DFT results

[vdW-DF2] WF6(ads) on clean Ru(0001), coverage 0.99 per nm², intact: shortest W_ads–Ru_surf bond distance = 2.50 Å